[DD-r2SCANH with spin-orbit coupling] K2OsNCl5 (space group #62): excess of the least direct gap over the band gap by DD-r2SCANH = 0.00 eV
[DD-r2SCANH with spin-orbit coupling] TlNbO3 (space group #15): excess of the least direct gap over the band gap by DD-r2SCANH = 0.04 eV